| Crystal | Space group | Case | Functional | Remark | Result |
|---|---|---|---|---|---|
| monoclinic In6Ga2Se5S3 | Pm, #6 | -1.6% biaxial strain in the (001) plane | PBE+D3(BJ) | - | directionally averaged hole effective mass (harmonic mean) 0.247 m0; energy difference ΔE with respect to the unstrained lattice 4.016 meV atom⁻¹; direction-averaged in-plane stress σ_ip (positive for tension) -1.482 GPa |
| Mg5In | P-62m | +1.6% biaxial strain in the (0001) plane | PBE | - | atomic volume 23.4 Å3/atom |
| Ca2TiRuO6 | P4/mmm | - | SevenNet-0 (machine-learned potential) | - | min. optical phonon freq. at Γ (imag. as negative) -203.5 cm⁻¹ |
| trigonal Bi3Sb3Se4S2 | P3m1, #156 | - | rev-vdW-DF2 | - | formation enthalpy -0.25 eV atom⁻¹ |
| rhombohedral ordered GaP0.2Sb0.8 | R3m, #160 | - | PET-OMat-S (machine-learned potential) | - | formation enthalpy -0.15 eV atom⁻¹ |
| trigonal Ag2NiGe | P3m1, #156 | at 5 GPa | PET-MAD-S 1.6 (machine-learned potential) | - | atomic volume 14.9 Å3/atom |
| Ca2ZrTiO6 | Amm2 | - | PBEsol | without LO-TO splitting | highest phonon wavenumber at q = 0 (without LO–TO splitting) 819 cm⁻¹ |
| monoclinic ordered W0.25Mo0.75S2 | Cm, #8 | - | rev-vdW-DF2 | doubtful | CBM effective mass 0.61 m0 |